First-principles data

crystal & case & functional & remark & E(+1/0) − E$_{V}$, with E$_{V}$ of Si$_{0.25}$Ge$_{0.75}$ [eV] & (+1/0) charge transition level below the CBM of Si$_{0.25}$Ge$_{0.75}$ [eV] & (+1/0) charge transition level above the a-SiO$_{2}$ VBM [eV] & E$_{c}$ − E(+1/0), amorphous SiO$_{2}$ [eV] & E(0/-1) − E$_{V}$, with E$_{V}$ of Si$_{0.25}$Ge$_{0.75}$ [eV] & (0/-1) charge transition level below the CBM of Si$_{0.25}$Ge$_{0.75}$ [eV] \\
\hline
interstitial H near the interface of SiO2 on relaxed Si0.25Ge0.75(001) & z = 1.8 Å into Si$_{0.25}$Ge$_{0.75}$ from interface 2, at charge +1 1 Ge and 1 Si neighbours, at charge -1 1 Si neighbours & hybrid DFT (HSE06) & one site in one model; a metastable level; this method missed its lab check & 0.23 & 0.60 & 4.61 & 2.86 & 0.09 & 0.74 \\